{"formula": "Sr2Cl2BrI", "sg": "R3m", "case": "+2.4% biaxial strain in the (0001) plane", "xc": "HSE06@PBE", "calculated band gap [eV]": 5.31}